Formula  Space group  Theory  Modulus of elasticity in shear [GPa]  Elastic modulus [GPa]
orthorhombic Pr6SiN4  Cmcm, orthorhombic  DFT-r2SCAN  59  148
monoclinic K8Pb3ZnCl16 (potassium lead zinc chloride)  C2/m, monoclinic  r2SCAN+rVV10  10  25
ScIn  P4/mmm  r2SCAN+rVV10  41  105
tetragonal BeGeN2  I-42d, tetragonal  DFT-r2SCAN  155  373